First-principles data

At the PBE level, a monoclinic BiGeTe$_2$(1 1 0) slab (#10) (12.3 Å film) shows a calculated energy gap of 0.00 eV.